First-principles data

Compound; Symmetry; System; Method; Remark; Result
clean Rh(111) single-crystal surface; -; ordered monolayer of the phosphonic acid C12H27O3P (R-PO(OH)2 → RPO3* + H2, R = dodecyl), 3.22 molecules/nm², 1 per cell; rev-vdW-DF2; "this kind of calculation missed its lab check; such changes were mostly too negative"; change in work function on coating -0.83 eV
gas-phase ligand-exchange reaction NbF₅ + SiCl(CH₃)₃ → NbClF₄ + SiF(CH₃)₃; -; -; r2SCAN-D4//ωB97X-D3(BJ); not checked against measurements; activation enthalpy at 298 K (from separated reactants, singlet path) 40.3 kJ/mol
amorphous GaZnO_x (Ga/Zn = 5/1); -; "O atom (bonded to 3 Ga; 2.96 Å from the defect) at an O vacancy (charge +2; the missing O was bonded to 3 Ga and 1 Zn; nearest metals Ga at 1.9 Å, Ga at 2.3 Å, Zn at 2.5 Å, Ga at 2.8 Å and Ga at 3.0 Å)"; r²SCAN; "such values missed their lab check; a learned potential made the glass; includes a lasting rearrangement of the glass"; "quadrupole coupling C_Q of ¹⁷O 5.90 MHz; field-gradient asymmetry η 0.28"
interstitial S in the subsurface of Al/Rh-terminated RhAl(110); -; 1.3 S/nm², most stable site at a depth of 2.15–4.3 Å; BEEF-vdW on rescaled rev-vdW-DF2 geometries; "the same calculation in rev-vdW-DF2 missed its lab check on pure metals; metastable, as a structure with a displaced host atom lies lower"; "absorption energy (S taken from gaseous H2S minus H2, negative if exothermic) 4.76 eV; energy relative to S on the surface 6.14 eV"
missing N atom near the interface of a Si₃N₄ film on GaN(11̄00); -; 0.5 Å from interface 2 on the GaN side, at a site with 3 Ga and 1 Si nearest neighbours; HSE06; "one site in one model; includes a wider rearrangement of the stack; not converged with the cell's size; this method missed its lab check"; effective correlation energy U (charge +1) 1.39 eV
w-aluminum nitride; -; vanadium incorporated on the aluminum sublattice, charge 0, spin 1, about C3v symmetry, nucleus: V with 4 N at 1.96 to 2.01 Å, part of the defect and with the most spin; HSE06; "transition-metal guests' couplings missed their lab check; the orbital term is left out, and may be large"; "isotropic ⁵¹V hyperfine coupling a -93.9 MHz; axial ⁵¹V hyperfine coupling b (A∥ = a + 2b) 12.1 MHz"
alpha-quartz germania; P3₁21, #152; P_Ge–Al_Ge pair, lowest-energy configuration for each charge state; DD-r2SCAN; not checked against measurements; "relaxation volume (charge +1, Fermi level at the valence band top) -6.2 Å³; relaxation volume (charge +1, Fermi level at the conduction band bottom) 1.3 Å³"
α-cristobalite SiO₂(101) surface with 4.9 single silanol groups per nm²; -; "band of the skeletal bend at CH bonded to two C and Ru (mixed with the bend of CH bonded to two C and Ru; skeletal bend at Ru bonded to five C and two O; the higher in wavenumber of 2 such; one mode per cell) at the reacting site before the step O-Ru(EtCp)* + N2H4 → O-Ru(NHNH2)* + EtCpH (earlier: Ru(EtCp)(dmpd) binds at O-H and loses dmpd as Hdmpd; dmpd = 2,4-dimethylpentadienyl), supercell cross-section 1.6 nm²"; r2SCAN+rVV10; -; share of the named motion in the band 34 %